We ran B2GP-PLYP-D3(BJ)//ωB97X-D3(BJ) on the gas-phase dissociative ionization e⁻ + HfCl3(NH3) → HfCl2(NH3)⁺ + Cl + 2 e⁻ (remark: not checked against measurements) and found that its thermochemical threshold energy at 0 K is 11.11 eV.